{"compound": "amorphous SiO₂ surface bearing 1.4 free OH groups per square nanometer", "system": "etch step (*O)3Si(OH) + H2O(g) + H2O(g) → (*O)2Si(OH)2 + *OH + H2O(g) (H2O breaking the Si-O back bond, with a second H2O as the proton's relay), at the Si that starts bonded to O at 1.62, O at 1.63, O at 1.65 and O at 1.66 Å, whose 1.66 Å bond breaks, 1.45 nm² cell", "method": "transition-state theory on r²SCAN+rVV10", "remark": "this method missed its lab check on barriers; one patch of a glass that a learned potential made; one site of one small amorphous model; the barrier may be largely the molecule's release from another site; the surface is metastable, as it has a lower form", "log10 of the rate constant of crossing the barrier in s⁻¹ (from the adsorbed state, 25 °C)": 5.8, "log10 of the rate constant of crossing the barrier in s⁻¹ (from the adsorbed state, 250 °C)": 8.4, "log10 of the rate constant of crossing the barrier in s⁻¹ (from the adsorbed state, 600 °C)": 9.8}
{"compound": "clean (111) surface of silicon in its 2×2 adatom reconstruction", "system": "reaction PH2C(CH3)3(g) → PHC(CH3)3* + H* (dissociative adsorption; PHC(CH3)3 goes to the Si rest atom and H to the Si adatom) at an adatom and the nearest rest atom (bare Si and bare Si), 1.54 nm² cell", "method": "transition-state theory on r²SCAN+rVV10", "remark": "this method missed its lab check on barriers; the path was followed in a higher electronic state; the surface has already gained unpaired spins", "log10 of the rate constant of crossing the barrier in s⁻¹ (from the adsorbed state, 400 °C)": 11.1, "log10 of the rate constant of crossing the barrier in s⁻¹ (from the adsorbed state, 600 °C)": 11.5, "log10 of the rate constant of crossing the barrier in s⁻¹ (from the adsorbed state, 800 °C)": 11.8, "log10 of the rate constant of crossing the barrier in s⁻¹ (from the adsorbed state, 1000 °C)": 12.0}